Simulation summary

- CH<sub>3</sub>-terminated α-cristobalite SiO<sub>2</sub>(101) (4.9 Si-CH<sub>3</sub>/nm²), O atom (in CO2; bonded to C) of reacted CO2 (turned into C2H3O2 (with CH3 from the slab, on Si)), surface concentration Γ = 0.61 nm⁻²: HSE06 ΔSCF on r²SCAN+rVV10 geometries (remark: its lab check passed, but had no case like this; other products may be lower) O 1s BE (vs. E<sub>vac</sub> of the adsorbate-free surface, one-point calibration to experiment) 537.01 eV, O 1s core-level shift with respect to the substrate line 0.26 eV
- amorphous Al2O3 with 7.2 OH per nm², surface O atom (bonded to 3 Al; accepting an H bond from O; 2.9 Å below the adsorbate-free surface's top heavy atom) beside reacted SiHCl3 (split into Cl2H2OSi (with OH from the slab, with no bond to the surface) and Cl (on Al)), coverage 0.90 per nm²: HSE06 ΔSCF on r²SCAN+rVV10 geometries (remark: its lab check passed, but had no case like this; one small patch, and a learned potential made the glass; the surface is metastable, as it has a lower form; other products may be lower) O 1s BE (vs. E<sub>vac</sub> of the adsorbate-free surface, one-point calibration to experiment) 535.73 eV, O 1s core-level shift with respect to the substrate line -0.26 eV
- clean monoclinic HfO<sub>2</sub>(001) surface, surface O atom (bonded to H and 2 Hf; donating an H bond to Cl; 0.1 Å above the adsorbate-free surface's top heavy atom) beside reacted HCl (split into Cl (on Hf) and H (on O)), surface concentration Γ = 0.95 nm⁻²: r²SCAN ΔSCF on r²SCAN+rVV10 geometries (remark: its lab check passed, but had no case like this; the surface is metastable, as it has a lower form; other products may be lower) O 1s BE (vs. E<sub>vac</sub> of the adsorbate-free surface, one-point calibration to experiment) 537.52 eV, O 1s core-level shift with respect to the substrate line 1.48 eV, O 1s initial-state shift vs. the substrate line 0.44 eV, ΔBE_final(O 1s) vs. substrate peak 1.04 eV